crystal, space group, system, theory, remark, result
(010)-oriented orthorhombic Ga6Ca5O14 surface, Cmc21, "top layer 2 O (out of CaO2), then O, half a plane of Ga, Ca (out of CaO2) and 2 O", r2SCAN, -, outward relaxation of surface O atoms relative to the slab center -0.32 Å
(101)-oriented tetragonal AgSrTeF surface, P4/nmm, "top layer Te, then AgF", r2SCAN, -, outward relaxation of surface Te atoms relative to the slab center 0.15 Å
(101)-oriented tetragonal Cu4Ti2Sc surface, I4/mmm, "top layer Cu, then Ti", r2SCAN, -, outward relaxation of surface Cu atoms relative to the slab center -0.12 Å
cubic europium hexaboride (EuB6), Pm-3m, "(111)-oriented surface, top layer 3 B, then Eu", r2SCAN, -, outward relaxation of surface B atoms relative to the slab center -0.18 Å
tetragonal praseodymium oxytelluride (Pr2O2Te), I4/mmm, "(001)-oriented surface, top layer half a plane of Te, then Pr", r2SCAN, -, outward relaxation of surface Te atoms relative to the slab center -0.29 Å
(11-20)-oriented rhombohedral CuSrF6 surface, R-3m, "top layer 2 F, then SrCuF2", r2SCAN, "The work function lies outside the usual range, so it may be wrong", outward relaxation of surface F atoms relative to the slab center 0.08 Å
(010)-oriented orthorhombic Ag2BaSiS4 surface, I222, "top layer 2 S, then BaAg2Si", r2SCAN, -, outward relaxation of surface S atoms relative to the slab center 0.08 Å
(51-1)-oriented monoclinic Mg2SrBa8 surface, C2/m, "top layer Ba, then Ba2Mg", r2SCAN, -, outward relaxation of surface Ba atoms relative to the slab center -0.31 Å